{"compound": "a-InGaZnO4 at a low density of 5.53 g/cm³", "system": "Zn atom (neighbours O at 1.92, 1.92, 1.92 and 2.27 Å; nearest metal Ga at 3.09 Å; 2.8 Å from the defect) at interstitial H (charge +1; as a hydroxyl; nearest metals In at 2.6 Å, In at 2.6 Å, Zn at 2.8 Å, Ga at 3.0 Å and Ga at 3.0 Å)", "method": "r2SCAN", "remark": "such values missed their lab check; a learned potential made the glass", "⁶⁷Zn quadrupolar coupling constant C_Q [MHz]": 32.4, "asymmetry ηQ of the quadrupole coupling tensor": 0.19}